- MgCdSeS in Pna2₁: r2SCAN net spin moment 0.00 Bohr magnetons per atom
- CuMg2AlSe4 in I-42m: HSE06 net spin moment 0.00 Bohr magnetons per atom